Calculated properties

According to r²SCAN, ordered Zr2In0.5Al0.5 (P-6m2, #187) has a ρλ along the c-axis of 8.436 10⁻¹⁶ Ω m².